Computed values

2H-YCuO2 in P63/mmc by HSE06 → calculated largest Eg near the Fermi energy 4.001 eV, calculated occupied-unoccupied gap 4.001 eV; vs observed: YCuO2 (phase not stated): optical gap = 3.5 eV